Simulation summary

RuAl (CsCl prototype), Σ5 (310)[001] symmetric tilt GB, Ru on Al site, 0.84 nm² per antisite atom | r²SCAN (remark: not checked against measurements) | Rice-Wang change in the work of separation per antisite atom (negative if embrittling) (antisite atom left where the cleavage finds it): 1.01 eV | change in the work of separation per area (antisite atom left where the cleavage finds it): 0.19 J/m² | free-surface segregation energy from a substitutional site in bulk RuAl (negative if bound) (antisite atom left where the cleavage finds it): 0.57 eV
Si replacing Mo at the coincidence heterointerface of the tetragonal polymorph of MoSi$_2$, (110) face, and the Ta-terminated (0001) face of WC-prototype TaN, interface area per antisite atom 0.71 nm², commensurate at 4:9 surface cells, 0.1° twist, TaN strains 2.8% / 2.5% | PBEsol (remark: the same calculation in r2SCAN missed its lab check; an idealized interface, with no sites tried inside the TaN; the conductor would break within itself first) | Rice-Wang change in the work of separation per antisite atom (negative if embrittling) (antisite atom on the TaN fracture surface): -0.70 eV
Al substituting for Ir at the metastable form of the coincidence interface of IrAl(110) with O-terminated α-quartz SiO2(0001), interface area per antisite atom 1.27 nm², commensurate at 10:6 surface cells, 0° twist, SiO$_2$ strains 1.4% / -0.6% | RPBE (remark: the same calculation in r2SCAN missed its lab check; an idealized interface, with no sites tried inside the SiO2; the partner has distorted; the clean interface may be only metastable; the conductor would break within itself first; the fracture surfaces are metastable; the bare oxygen-rich face may have a lower form) | Rice-Wang change in the work of separation per antisite atom (negative if embrittling) (antisite atom on the IrAl fracture surface): 0.90 eV
Ru substituting for Al at the metastable form of the coincidence interface of RuAl(110) with O-terminated α-quartz SiO2(0001), interface area per antisite atom 1.26 nm², commensurate at 10:6 surface cells, 0° twist, SiO$_2$ strains 1.1% / -1% | PBEsol (remark: the same calculation in r2SCAN missed its lab check; an idealized interface, with no sites tried inside the SiO2; the partner has distorted; the clean interface may be only metastable; the interface was relaxed in a higher electronic state; the conductor would break within itself first; the fracture surfaces are metastable; the bare oxygen-rich face may have a lower form) | Rice-Wang change in the work of separation per antisite atom (negative if embrittling) (antisite atom on the RuAl fracture surface): 0.22 eV
Al_Ni at the Σ3 (111)[1$\bar{1}$0] STGB in CsCl-type NiAl, 0.57 nm² per antisite atom | PBEsol (remark: not checked against measurements; a lower, rearranged form isn't counted) | Rice-Wang change in the work of separation per antisite atom (negative if embrittling) (antisite atom left where the cleavage finds it): -0.80 eV
Mo substituted for Si at the (211) twin boundary of C11b-type MoSi$_2$, 0.85 nm² per antisite atom | r²SCAN (remark: not checked against measurements) | Rice-Wang change in the work of separation per antisite atom (negative if embrittling) (antisite atom at its most stable site on either fracture surface): 0.31 eV | change in the work of separation per area (antisite atom at its most stable site on either fracture surface): 0.06 J/m² | free-surface segregation energy from a substitutional site in bulk MoSi2 (negative if bound) (antisite atom at its most stable site on either fracture surface): -2.83 eV
Mo in place of Si at the MoSi$_2$(110) (tetragonal) / TiN(111) (N-terminated) coincidence interface, interface area per antisite atom 0.71 nm², commensurate at 4:9 surface cells, 0.1° twist, TiN strains 0.9% / 0.6% | r²SCAN (remark: this method missed its lab check; an idealized interface, with no sites tried inside the TiN; the fracture surfaces are metastable) | Rice-Wang change in the work of separation per antisite atom (negative if embrittling) (antisite atom on the MoSi2 fracture surface): -0.22 eV | change in the work of separation per area (antisite atom on the MoSi2 fracture surface): -0.05 J/m²
Si on the Co site at the coincidence interface between B20 CoSi(001) and N-terminated TiN(111), interface area per antisite atom 1.15 nm², commensurate at 6:15 surface cells, 0° twist, TiN strains 1.5% / -2.4% | RPBE (remark: the same calculation in r2SCAN missed its lab check; an idealized interface, with no sites tried inside the TiN; the host has moments that may be an artifact; the interface was relaxed in a higher electronic state) | Rice-Wang change in the work of separation per antisite atom (negative if embrittling) (antisite atom on the CoSi fracture surface): 0.45 eV
Al substituting for Sc at the coincidence interface of Al3Sc(111) with Ti-terminated TiN(111), one antisite atom per 0.87 nm², matched at 1:4 surface cells, rotated by 0°, TiN strained by -3.4% and -3.4% | RPBE (remark: the same calculation in r2SCAN missed its lab check; an idealized interface, with no sites tried inside the TiN; the conductor would break within itself first) | Rice-Wang change in the work of separation per antisite atom (negative if embrittling) (antisite atom on the Al3Sc fracture surface): 0.69 eV
Ni substituting for Si at the (111) twin boundary in MnP-type NiSi, one antisite atom per 1.14 nm² | r²SCAN (remark: not checked against measurements; a lower, rearranged form isn't counted; the cut leaves faces that lie above the crystal's plain ones) | Rice-Wang change in the work of separation per antisite atom (negative if embrittling) (antisite atom left where the cleavage finds it): 0.46 eV | change in the work of separation per area (antisite atom left where the cleavage finds it): 0.06 J/m² | free-surface segregation energy from a substitutional site in bulk NiSi (negative if bound) (antisite atom left where the cleavage finds it): -0.49 eV
theta-phase CuAl$_2$, (101)[010] symmetric tilt GB, Cu on Al site, 0.92 nm² per antisite atom | PBEsol (remark: not checked against measurements; a lower structure of the clean boundary exists) | Rice-Wang change in the work of separation per antisite atom (negative if embrittling) (antisite atom left where the cleavage finds it): 0.55 eV
Cu substituting for Al at the coincidence interface of Al-terminated θ-CuAl2(001) with two sheets of graphene, one antisite atom per 1.08 nm², matched at 3:20 surface cells, rotated by 15°, graphene strained by 3.5% and -0.4% | RPBE+D4 (remark: the same calculation in r2SCAN missed its lab check; an idealized interface, with no sites tried inside the graphene) | Rice-Wang change in the work of separation per antisite atom (negative if embrittling) (antisite atom on the CuAl2 fracture surface): -0.06 eV
C1 (CaF2-type) CoSi$_2$ with Co substituted on Si sites at the Σ11 (113)[1$\bar{1}$0] symmetric tilt grain boundary, 0.94 nm² per antisite atom | r²SCAN (remark: not checked against measurements; the host has moments that may be an artifact; the fracture surfaces are metastable) | Rice-Wang change in the work of separation per antisite atom (negative if embrittling) (antisite atom left where the cleavage finds it): 0.59 eV | change in the work of separation per area (antisite atom left where the cleavage finds it): 0.10 J/m² | free-surface segregation energy from a substitutional site in bulk CoSi2 (negative if bound) (antisite atom left where the cleavage finds it): -0.31 eV
Ti substituting for Si at the metastable form of the coincidence interface of C54 TiSi2(001) with N-terminated wurtzite AlN(000-1), one antisite atom per 0.79 nm², matched at 4:9 surface cells, rotated by 0.1°, AlN strained by 2.5% and 1.9%, with a the shortest axis and c the longest | r²SCAN (remark: this method missed its lab check; an idealized interface, with no sites tried inside the AlN; the clean interface may be only metastable; the fracture surfaces are metastable; the conductor would break within itself first; includes a transfer of charge that parted faces wouldn't have) | Rice-Wang change in the work of separation per antisite atom (negative if embrittling) (antisite atom on the AlN fracture surface): -3.46 eV | change in the work of separation per area (antisite atom on the AlN fracture surface): -0.70 J/m²
Si substituting for Mo at the coincidence interface of tetragonal MoSi2(110) with Ti(0001), antisite density one per 0.71 nm², 4:9 coincidence cell, 0.1° rotation, Ti strained by 2.8% and 2.5% | RPBE (remark: the same calculation in r2SCAN missed its lab check; an idealized interface, with no sites tried inside the Ti; a lower, rearranged form isn't counted; the conductor would break within itself first) | Rice-Wang change in the work of separation per antisite atom (negative if embrittling) (antisite atom on the Ti fracture surface): 0.18 eV
Mo substituting for Si at the coincidence interface of tetragonal MoSi2(110) with Ru(0001), antisite density one per 1.24 nm², 7:19 coincidence cell, 4.2° rotation, Ru strained by 1.6% and 1.3% | PBEsol (remark: the same calculation in r2SCAN missed its lab check; an idealized interface, with no sites tried inside the Ru; the conductor would break within itself first) | Rice-Wang change in the work of separation per antisite atom (negative if embrittling) (antisite atom on the MoSi2 fracture surface): -0.16 eV
Sc-site Al at the [001] symmetric tilt Σ5 (310) boundary in the L1₂ intermetallic Al$_3$Sc, 1.06 nm² per antisite atom | r²SCAN (remark: not checked against measurements) | Rice-Wang change in the work of separation per antisite atom (negative if embrittling) (antisite atom at its most stable site on either fracture surface): -0.54 eV | change in the work of separation per area (antisite atom at its most stable site on either fracture surface): -0.08 J/m² | free-surface segregation energy from a substitutional site in bulk Al3Sc (negative if bound) (antisite atom at its most stable site on either fracture surface): -1.47 eV